{"formula": "Re3B", "sg": "Cmcm", "case": "at 10 GPa", "xc": "LDA", "DOS within ~0.2 eV of EF [states/eV per atom]": 0.545}